DFT results

## bixbyite-type O3Tl2
vdW-DF-cx results
cell parameter a: 10.635 Å
expt.: a = 10.57 Å (D5_3 (bixbyite type))

## cubic Br6Cs2Sn
AM05 results
cell parameter a: 11.168 Å
expt.: a = 10.79 Å (J1_1 (K2PtCl6 type), diffraction)